| Compound | Space group | Functional | Remark | Result | expt. |
|---|---|---|---|---|---|
| Mg2ZnP2 | P3m1 | DFT-HSE06 | - | computed least direct gap 2.21 eV | - |
| CsPrZnTe3 | Cmcm | DFT-HSE06 | 4f levels left out | computed least direct gap 2.10 eV; computed band gap with spin-orbit coupling 1.87 eV | band gap = 2.12 eV (orthorhombic, approximate) |